First-principles data

Q: What does HSE06 hybrid DFT give for YSc3Zr10O26 in P-1?
A: The computed band gap is 5.35 eV.

Task: estimate the HSE06 hybrid DFT result for KNaSr<sub>2</sub>Ti<sub>2</sub>Ta<sub>2</sub>N<sub>8</sub> in P4mm, #99.
Answer: computed band gap 1.32 eV

Task: estimate the PBE0 result for Y<sub>3</sub>Be<sub>2</sub>P<sub>4</sub>N<sub>11</sub> in P4bm, #100.
Answer: computed band gap 4.17 eV

Task: estimate the HSE06 hybrid DFT result for Be<sub>2</sub>Sn<sub>3</sub>Se<sub>3</sub>S<sub>3</sub>Br<sub>4</sub> in P2/m, #10.
Answer: computed band gap 1.58 eV